## Σ73 (830)[001] symmetric tilt grain boundary in fcc Rh
RPBE results
remark: the same calculation in r2SCAN missed its lab check
specific grain boundary energy: 1.446 J/m2

## (013) twin plane in monoclinic HfO₂
r2SCAN meta-GGA results
remark: not checked against measurements; a lower structure may exist; may depend on the cell's size
separation work with plain, relaxed crystal surfaces as the final state: 2.27 J/m2

## fcc-Cu(111)/bcc-Nb(110)/fcc-Cu(111) double interface enclosing 4 atomic planes of Nb, bottom layer first, near-coincidence cell with 14, 10 and 14 surface unit cells, strain no more than 2.1%, twist angles between neighbouring crystals' close-packed directions θ_1 = 9°, θ_2 = 9°, parallel lead orientations (no twin)
LAK + Landauer transport results
remark: the same calculation in r2SCAN missed its lab check on sharp joins of pure metals; an idealized interface
areal resistance: 1.16 fΩ m²
⟨R⟩, average electron reflection probability: 56.5 %
conductance per area from the Landauer formula: 0.4861 ×10¹⁵ S/m²

## hexagonal TiB₂, geometry optimized at the r²SCAN level
LAK + Boltzmann transport with a constant relaxation time results
remark: the same calculation in r2SCAN missed its lab check on Hall coefficients for a constant mean free path
ordinary Hall coefficient for B ∥ a and ω_cτ ≪ 1 at 295 K (R_H < 0 for electrons): -28.0 ×10⁻¹⁰ m³/C
low-field ordinary Hall coeff. (295 K, B ∥ c, n-type negative): -18.5 ×10⁻¹⁰ m³/C
ordinary Hall effect (OHE) coefficient averaged over orientations at 295 K (weak field, negative for electrons): -24.8 ×10⁻¹⁰ m³/C

## Pt₅SiSb [P4/mmm, tetragonal], geometry optimized at the r²SCAN level
LAK results
ballistic-limit conductance per cross-sectional area, current crossing the (001) plane: 0.561 ×10¹⁵ S/m²
ballistic-limit conductance per cross-sectional area, current crossing the (100) plane: 0.376 ×10¹⁵ S/m²
ballistic-limit conductance per cross-sectional area, current crossing the (110) plane: 0.419 ×10¹⁵ S/m²
ballistic-limit conductance per cross-sectional area, current crossing the (101) plane: 0.443 ×10¹⁵ S/m²
ballistic-limit conductance per cross-sectional area, current crossing the (111) plane: 0.429 ×10¹⁵ S/m²

## Ta [Im-3m], step along [001] on the (110) surface, unreconstructed, one layer high, from the vicinal (320) surface with terraces 11.6 Å wide, for the Ta atom with 13 neighbours within 3.41 Å
DFT (PBEsol) results
outward displacement from the bulk position normal to the vicinal surface: -0.03 Å
average relative bond-length change Δd/d_bulk: -0.8 %
centre of gravity of the occupied d states referenced to the Fermi energy: -1.84 eV

## O at an interstitial site in amorphous Ga-Zn oxide (Ga:Zn = 1:2 at. ratio), charge -2, as an oxide ion, with O bonded to Ga at 1.96 Å, Zn at 1.99 Å, Zn at 2.03 Å, Zn at 2.33 Å
r2SCAN meta-GGA results
remark: a learned potential made the glass
ω_max of the defect (harmonic, host fixed): 485 cm⁻¹
Bader effective charge of that O: -1.31 e

## capacitor stack at 0 V (film: wurtzite AlN (0001), both electrodes: B-terminated ZrB₂ (0001)), 8 cation planes thick, AlB2-type ZrB2 strained to fit the film, abrupt single-domain model, at the interface that the polarization points away from
r2SCAN+rVV10 results
remark: not checked against measurements
interlayer spacing between the last cation layer of the film and the first electrode layer: 2.42 Å
intralayer buckling of the electrode's 1st layer: 0.44 Å
areal Bader charge density of the nearer half of the electrode: 5.64 e/nm²
mean Bader charge q_Bader of the film's outermost N: -2.29 e
maximum height of the film's N atoms above its outermost cation plane: 0.58 Å